Simulation summary

compound  space group  functional  enthalpy of formation [eV atom⁻¹]
tetragonal LLF (LiLuF4)  I41/a  r2SCAN+rVV10  -4.0